DFT-PBEsol run on Sc₄P₃Te in P6₃/mmc, hexagonal finished: C33 = 154.6 GPa, C44 = 80.42 GPa, isotropic Poisson ratio (VRH) = 0.231